Calculations on CO on clean GaN(10-10) (associative (non-dissociative) adsorption at 1.01 nm⁻²) with r²SCAN+rVV10 yield a deformation energy of the surface of 1.67 eV, a deformation energy of the adsorbate of 0.23 eV, an interaction energy of the deformed adsorbate and surface of -2.62 eV, a nonlocal dispersion term of the adsorption energy of -0.13 eV, a zero-point energy change on adsorption of 0.10 eV and a highest harmonic wavenumber of the adsorbate of 1804 cm-1.
With r²SCAN+rVV10, we obtain for the reaction [C4H9S]* + Ru(tmm)(CO)3 → [C4H9S]Ru(tmm)(CO)2* + CO (Ru(tmm)(CO)3 = tricarbonyl(trimethylenemethane)ruthenium) at a full inhibitor layer of butanethiol (bound by BuSH → C4H9S* + ½ H2; 6.1 per nm²) on bare cobalt(0001) (slab cell with a surface area of 1.47 nm²) (remark: not checked against measurements; from a constrained structure, not a true saddle) a transition-state energy (relative to the separated reactants) of 7.06 eV and an activation barrier (from the adsorbed state) of 7.37 eV.
Calculations on Li and P co-doped wurtzite AlN (4.17% and 4.17% of cation sites, respectively) (no applied stress, one SQS realization with cell contents Al44Li2P2N48) with LDA (remark: the same calculation in r2SCAN+rVV10 missed its lab check) yield an optical permittivity perpendicular to c of 4.49 and an optical permittivity along c of 4.71.
With r²SCAN+rVV10, we obtain for an F atom (bonded to C; one of 3 alike) of intact adsorbed CF3COOH on dehydrated amorphous SiO2 with strained, exposed Si sites and 1.4 free OH/nm² (adsorbed at an areal density of 0.69/nm²) (remark: one small patch, and a learned potential made the glass; the surface is metastable, as it has a lower form; at best metastable, as a reacted form is lower) a bond length F-C of 1.33 Å and a height above the adsorbate-free surface's top heavy atom of 2.7 Å.
With PBEsol, we obtain for La3Pd4 (R-3) (r2SCAN structure) a product ρλ of resistivity and mean free path (constant mean free path, along a) of 34.6 ×10⁻¹⁶ Ω m², a product ρλ of resistivity and mean free path (constant mean free path, along c) of 16.6 ×10⁻¹⁶ Ω m² and a product ρλ of resistivity and mean free path (constant mean free path, from the conductivity's mean over directions) of 25.4 ×10⁻¹⁶ Ω m².
Calculations on Co(CO)3(NO) on Si0.5Ge0.5(100)-(2×1):H, one H on every dimer atom (associative (non-dissociative) adsorption at 0.82 nm⁻²) with r²SCAN+rVV10 (remark: one random arrangement of the alloy) yield a shortest nonbonded distance from adsorbate Co to surface H of 3.23 Å.
Calculations on the gas-phase reaction Al(CH3CH(CH3)O)(CH3)2 + Si(OH)(NH2)3 → Al(CH3CH(CH3)O)(OSi(NH2)3)(CH3) + CH4 (second reactant: a molecular model of a silanol on nitride; surface modeled: silicon nitride) with ωB97X-D3(BJ) (remark: the new group bends back onto the metal, which a surface may not allow) yield a reaction entropy at 298 K and 1 bar of -80.9 J/(mol K) and a zero-point contribution to the reaction enthalpy of 5.4 kJ/mol.
With r²SCAN, we obtain for the hcp Ru(0001) / 7.3 O atoms per nm² / CsCl-type NiAl(110) junction (listed bottom to top, 13:7 surface-cell match, strain ≤ 1.1%, close-packed rows parallel) (remark: this method missed its lab check; an idealized interface; the parted faces rebuild; a lower structure may exist) a work of separation (at the weakest cut) of 2.75 J/m².
With r²SCAN+rVV10, we obtain for the polar o-phase of ZrO2 (Pca2₁) (εxx = εyy = -3% referred to the polar phase's (111) plane, this phase's own lowest-energy orientation) a mean Bader charge of Zr of 2.68 e and a mean Bader charge of O of -1.34 e.
Calculations on the gas-phase ion-pair dissociation e⁻ + AlCl(OH)2 → Al(OH)2⁺ + Cl⁻ + e⁻ with r²SCAN-D4//ωB97X-D3(BJ) (remark: not checked against measurements; a structure keeps a stray imaginary mode) yield a thermochemical threshold energy at 0 K of 8.84 eV.
Calculations on the gas-phase dissociative ionization e⁻ + InH(OMe) → In(OMe)⁺ + H + 2 e⁻ with B2GP-PLYP-D3(BJ)//ωB97X-D3(BJ) (remark: not checked against measurements) yield a thermochemical threshold energy at 0 K of 9.06 eV.
With harmonic transition-state theory on optB88-vdW//rev-vdW-DF2, we obtain for the SiBrCl(a) → SiBr(a) + Cl(a) step on the C49-TiSi2(021) slab terminated by Si (bulk cell with a < c < b) (remark: the same calculation in rev-vdW-DF2 missed its lab check on barriers) a log10 of the forward rate constant in s⁻¹ (200 °C) of 7.6, a log10 of the forward rate constant in s⁻¹ (300 °C) of 8.4, a log10 of the forward rate constant in s⁻¹ (400 °C) of 9.0 and a log10 of the backward rate constant in s⁻¹ (300 °C, per site at unit coverages) of 3.1.
Calculations on an ordered monolayer of the alcohol C12H26O (R-OH → RO* + H*, R = dodecyl, H* on a surface anion) on bare monoclinic HfO2(001) with rev-vdW-DF2 (remark: this kind of calculation missed its lab check; at one density or more, includes a rearrangement of the surface) yield a packing density with the lowest energy per molecule (out of 2.53 and 3.79) of 2.53 molecules/nm².
Calculations on the reaction [C6H6N]* + RuCp2 → C5H5* + [C6H6N]Ru(C5H5) (RuCp2 = bis(cyclopentadienyl)ruthenium) at a full inhibitor layer of aniline (bound by aniline → C6H6N* + ½ H2; 4.5 per nm²), less one molecule per cell, on pristine (100) surface of TiN (10 Pa gas pressure, 1.78 nm² cell) with transition-state theory on optB88-vdW//r²SCAN+rVV10 (remark: not checked against measurements; from a constrained structure, not a true saddle; the final products' energy is unknown; with estimated vibrations) yield a log10 of the net rate per site in s⁻¹, ignoring competing reactions (150 °C) of -46.4, a log10 of the net rate per site in s⁻¹, ignoring competing reactions (250 °C) of -35.1 and a log10 of the net rate per site in s⁻¹, ignoring competing reactions (350 °C) of -28.3.
With optB88-vdW//rev-vdW-DF2, we obtain for CH3C(CH3)NCCH* → CH3C(CH3)N* + CHC* on Co/Si-terminated CoSi(100) (remark: not checked against measurements) a reaction energy (each species adsorbed separately) of -0.35 eV.
Calculations on single Mn atom on free-standing monolayer 1H-MoTe2 with a single Mo vacancy (at the energy maximum along the penetration reaction coordinate) with r²SCAN+rVV10 yield a distance from the sheet's mid-plane of 3.44 Å, a Bader charge of Mn of 0.70 e, a shortest Mn-Te distance of 2.62 Å and a deformation energy of the sheet of 0.53 eV.